{"compound": "PdCoFe", "space_group": "I4mm", "method": "DFT (PBE)", "calculated VBM–CBM gap [eV]": 0.00}